r2SCAN run on S5SeY5 (C2/m, No. 12) finished: mean Bader basin volume V_Bader of Y = 15.1 Å^3, mean Bader basin volume V_Bader of Se = 29.9 Å^3, mean Bader basin volume V_Bader of S = 30.4 Å^3
r2SCAN run on AgO2Rh (P63/mmc, No. 194) finished: mean Bader basin volume V_Bader of Ag = 18.9 Å^3, mean Bader basin volume V_Bader of Rh = 11.8 Å^3, mean Bader basin volume V_Bader of O = 10.1 Å^3
r²SCAN+rVV10 run on GeRb4SnTe6 (P1, No. 1) finished: mean Bader basin volume V_Bader of Rb = 30.8 Å^3, mean Bader basin volume V_Bader of Sn = 26.3 Å^3, mean Bader basin volume V_Bader of Ge = 20.7 Å^3, mean Bader basin volume V_Bader of Te = 54.6 Å^3
r²SCAN+U run on MoNaO5P (C2/c, No. 15) finished: mean Bader basin volume V_Bader of Na = 8.5 Å^3, mean Bader basin volume V_Bader of Mo = 10.8 Å^3, mean Bader basin volume V_Bader of P = 2.8 Å^3, mean Bader basin volume V_Bader of O = 14.7 Å^3
r2SCAN run on B2La3Ni7 (R-3m, No. 166) finished: mean Bader basin volume V_Bader of La = 19.4 Å^3, mean Bader basin volume V_Bader of Ni = 13.6 Å^3, mean Bader basin volume V_Bader of B = 8.2 Å^3
r²SCAN+rVV10 run on Br4GaLa (C2/m, No. 12) finished: mean Bader basin volume V_Bader of La = 22.0 Å^3, mean Bader basin volume V_Bader of Ga = 24.6 Å^3, mean Bader basin volume V_Bader of Br = 40.0 Å^3
r2SCAN run on Ba2GaGePd6 (C2/m, No. 12) finished: mean Bader basin volume V_Bader of Ba = 26.3 Å^3, mean Bader basin volume V_Bader of Pd = 22.0 Å^3, mean Bader basin volume V_Bader of Ga = 16.2 Å^3, mean Bader basin volume V_Bader of Ge = 17.6 Å^3
r²SCAN+U run on As2FeK2O8 (P-3, No. 147) finished: mean Bader basin volume V_Bader of K = 20.1 Å^3, mean Bader basin volume V_Bader of Fe = 6.9 Å^3, mean Bader basin volume V_Bader of As = 7.7 Å^3, mean Bader basin volume V_Bader of O = 15.7 Å^3
r2SCAN run on Al4Rh2Sc5 (Pbam, No. 55) finished: mean Bader basin volume V_Bader of Sc = 11.7 Å^3, mean Bader basin volume V_Bader of Rh = 26.0 Å^3, mean Bader basin volume V_Bader of Al = 23.4 Å^3
r2SCAN run on AgF6In (R-3, No. 148) finished: mean Bader basin volume V_Bader of Ag = 12.3 Å^3, mean Bader basin volume V_Bader of In = 11.2 Å^3, mean Bader basin volume V_Bader of F = 14.6 Å^3
r2SCAN run on Al3La2Pd4Sc (P-4m2, No. 115) finished: mean Bader basin volume V_Bader of La = 22.8 Å^3, mean Bader basin volume V_Bader of Sc = 12.2 Å^3, mean Bader basin volume V_Bader of Pd = 28.3 Å^3, mean Bader basin volume V_Bader of Al = 11.3 Å^3
r2SCAN run on Ba2O7SrZr2 (I4/mmm, No. 139) finished: mean Bader basin volume V_Bader of Ba = 24.2 Å^3, mean Bader basin volume V_Bader of Sr = 17.5 Å^3, mean Bader basin volume V_Bader of Zr = 9.7 Å^3, mean Bader basin volume V_Bader of O = 14.9 Å^3
r2SCAN run on V5RhGe2 (P-4m2) finished: mean Bader basin volume V_Bader of V = 11.0 Å^3, mean Bader basin volume V_Bader of Rh = 17.6 Å^3, mean Bader basin volume V_Bader of Ge = 16.7 Å^3
r2SCAN run on Au3CuGa4Y2 (P-4m2, No. 115) finished: mean Bader basin volume V_Bader of Y = 16.4 Å^3, mean Bader basin volume V_Bader of Cu = 15.9 Å^3, mean Bader basin volume V_Bader of Au = 25.8 Å^3, mean Bader basin volume V_Bader of Ga = 15.9 Å^3
r2SCAN run on AuFeNi2 (Pmmm, No. 47) finished: mean Bader basin volume V_Bader of Fe = 10.5 Å^3, mean Bader basin volume V_Bader of Ni = 11.4 Å^3, mean Bader basin volume V_Bader of Au = 17.7 Å^3
r²SCAN+rVV10 run on CsHfNaSe3 (Cmcm, No. 63) finished: mean Bader basin volume V_Bader of Cs = 41.1 Å^3, mean Bader basin volume V_Bader of Na = 9.7 Å^3, mean Bader basin volume V_Bader of Hf = 14.7 Å^3, mean Bader basin volume V_Bader of Se = 41.7 Å^3